Compound, Symmetry, Case, Theory, Remark, Result
MgGa2SnN4, I-42m, -, DFT (PBEsol), doubtful, static εr 10.9
RuCo2NiSi8, P4/mmm, +1% biaxial strain in the (001) plane, DFT (PBEsol), -, volume per atom 13.2 Å^3/atom